La<sub>2</sub>AuGa (Amm2, No. 38)
functional: DFT (r2SCAN)
shortest Au–Ga bond length: 2.91 Å
shortest La–Au bond length: 3.19 Å
shortest La–Ga bond length: 3.20 Å

C13H10CrO5 (P-1)
functional: r2SCAN+rVV10
shortest H–O bond length: 1.01 Å
shortest H–C bond length: 1.08 Å
shortest C–O bond length: 1.16 Å
nearest-neighbour spacing d(C–C): 1.33 Å
shortest Cr–C bond length: 1.82 Å

ZrCu2Al4 (P21/m)
functional: DFT (r2SCAN)
shortest Cu–Al bond length: 2.42 Å
shortest Zr–Al bond length: 2.88 Å

ZrSnCl6 (R-3)
functional: r2SCAN+rVV10
shortest Zr–Cl bond length: 2.47 Å
shortest Sn–Cl bond length: 2.83 Å

Sr2Ca6Mg (P-6m2)
functional: DFT (r2SCAN)
shortest Ca–Mg bond length: 3.50 Å
nearest-neighbour spacing d(Ca–Ca): 3.70 Å
nearest-neighbour spacing d(Sr–Sr): 3.98 Å

Na<sub>3</sub>CeY<sub>2</sub>Se<sub>6</sub> (C2/m, No. 12)
functional: r2SCAN+rVV10
shortest Y–Se bond length: 2.87 Å
shortest Ce–Se bond length: 2.96 Å
shortest Na–Se bond length: 2.96 Å

HfMo2Ga2 (P4/mbm)
functional: DFT (r2SCAN)
nearest-neighbour spacing d(Ga–Ga): 2.43 Å
shortest Mo–Ga bond length: 2.60 Å
shortest Hf–Ga bond length: 2.72 Å

C<sub>12</sub>H<sub>23</sub>NO<sub>6</sub> (P1, No. 1)
functional: r2SCAN+rVV10
shortest H–O bond length: 0.98 Å
shortest C–H bond length: 1.09 Å
shortest C–O bond length: 1.23 Å
shortest C–N bond length: 1.34 Å

RbTiP2O7 (P21/c)
functional: r2SCAN+U
shortest P–O bond length: 1.51 Å
shortest Ti–O bond length: 1.96 Å
shortest Rb–O bond length: 2.88 Å

Ba<sub>2</sub>Sr<sub>2</sub>Mg (I4/mmm, No. 139)
functional: DFT (r2SCAN)
shortest Ba–Mg bond length: 3.75 Å
nearest-neighbour spacing d(Sr–Sr): 4.34 Å

Cu<sub>2</sub>MgGaS<sub>4</sub> (I-42m, No. 121)
functional: DFT (r2SCAN)
shortest Cu–S bond length: 2.29 Å
shortest Ga–S bond length: 2.29 Å
shortest Mg–S bond length: 2.43 Å

Fe<sub>2</sub>Co<sub>3</sub>Ge (P-3m1, No. 164)
functional: DFT (r2SCAN)
shortest Fe–Co bond length: 2.44 Å
shortest Co–Ge bond length: 2.47 Å

RaLa<sub>2</sub>Fe<sub>2</sub>O<sub>7</sub> (I4/mmm, No. 139)
functional: r2SCAN+U
shortest Fe–O bond length: 2.00 Å
shortest La–O bond length: 2.33 Å
shortest Ra–O bond length: 2.81 Å

orthorhombic CsCaI<sub>3</sub> (Pnma, No. 62)
functional: r2SCAN+rVV10
shortest Ca–I bond length: 3.10 Å
shortest Cs–I bond length: 3.83 Å

Cs10O3I4 (I4/mmm)
functional: r2SCAN+rVV10
shortest Cs–O bond length: 2.73 Å
shortest Cs–I bond length: 3.93 Å

Pb3Fe2(PO4)4 (P21/c)
functional: r2SCAN+U
shortest P–O bond length: 1.52 Å
shortest Fe–O bond length: 1.99 Å
shortest Pb–O bond length: 2.39 Å